Computed values

Formula  Space group  System  Functional  Remark  Result  expt.
tetragonal CaCu₄P₂ (001) surface  P4₂/mnm  9.4 Å thick  HSE  doubtful: this k-mesh is coarse for a metal  work function 4.29 eV  -
MgV4S8  F-43m  (001) surface, 14.6 Å film  GGA-PBEsol  -  work function 5.50 eV  -
RuB  -  (10-10) film, about 12 Å thick  WC  -  work function 5.12 eV  -
InAlSe2  P-1  -  GGA-PBEsol  -  transverse speed of sound in a polycrystal 1.612 km/s; elastic Debye temperature 180.4 K  -
monoclinic ordered AgBr₀.₅Cl₁.₅  Pm  isolated sheet, 1L  rVV10  doubtful  work function 7.04 eV  -
tetragonal Mg₄ZrZn₅ (110) surface  P4/mmm  4.5 Å thick  PET-OMat-S (machine-learned potential)  -  surface energy 0.78 J/m2  -
orthorhombic ordered Ga₀.₅Al₀.₅Sb  C222  Hᵢ× center, 24 atoms/cell  HSE  -  computed widest gap near the Fermi level 0.737 eV; computed gap between filled and empty levels 0.000 eV  -
orthorhombic Au₄Al (010) surface  Cmmm  14.6 Å thick  MS-B86bl  doubtful: it includes the strain energy of another functional's geometry  surface energy 0.99 J/m2  -
MnRh2Si  Fm-3m  -  GGA-PBEsol  -  volume 12.9 Å³/atom  -
hexagonal Au₃Cu₃Ga (0001) surface  P6₃/m  6.7 Å thick  r²SCAN  -  density of states within about 0.2 eV of the Fermi level 0.388 states/eV per atom  -
hexagonal NaICl₂ (101̄0) surface  P6₃/mmc  3.8 Å thick  r²SCAN  -  electron affinity 3.98 eV  -
tetragonal Hf₂Ge  I4/mcm  Ni_Ge center, 1 of 8 replaced  r²SCAN  -  lattice constant a 6.583 Å; lattice constant c 5.282 Å; mean distance from the doped site to its 10 nearest neighbours 2.740 Å; change in volume per atom -0.593 %  -
B2 ScPt (110) surface  Pm3̄m  11.5 Å thick  GGA-PBEsol  -  surface energy 1.29 J/m2  -
alpha-cristobalite silica  P4₁2₁2  Au_Si center, 12.5% Au doping  GW (G₀W₀@r2SCAN)  -  computed widest gap near the Fermi level 3.340 eV; computed gap between filled and empty levels 1.858 eV  undoped SiO2 (phase not stated): band gap = 9.0 eV (indirect)
tetragonal TaNb₄Ge₃  I4/mcm  -  HSE  -  computed band gap 0.00 eV  -
hexagonal Nb₄InC₂P  P6̄m2  Cl_P center, 1 of 4 replaced  HSE  -  substitution energy 1.79 eV  -
CuMoO4-III  P-1  Li substituting for Mo, 1 in 4  HSE  not the ground state  computed widest gap near the Fermi level 1.602 eV; computed gap between filled and empty levels 1.602 eV; net spin moment of the cell 1 μB; largest spin moment on one atom 1.077 μB  -
BaIrSbO6  P312  neutral O vacancy, 27-atom cell, from the pure elements  r²SCAN  -  formation energy 3.23 eV  -
tetragonal Ti₂NbMn₃  P4/mmm  vanadium substituting for titanium, 1 of 8 replaced  r²SCAN  doubtful  substitution energy 0.03 eV  -
monoclinic Hf₃PtSe₈  C2/m  isolated sheet, 2-layer-thick film  DFT-LDA  -  electron affinity 5.13 eV  -
orthorhombic RaMg₂S₃  Immm  -  GGA-PBEsol  without LO-TO splitting  highest zone-center phonon 339 cm-1  -
hexagonal TaCu₂  P6/mmm  -  WC  -  density of states within about 0.4 eV of the Fermi level 0.330 states/eV per atom  -
rhombohedral Na₄AgI₅  R3̄m  V_Na× center (site 2 of 2), 30-atom cell, chemical potentials of the pure elements  HSE  doubtful: it includes the strain energy of another functional's geometry  formation energy 3.72 eV  -
rhombohedral Sc₄Rh₂Ga (0001) surface  R3̄m  21.8 Å thick  GGA-PBEsol  -  surface energy 1.12 J/m2  -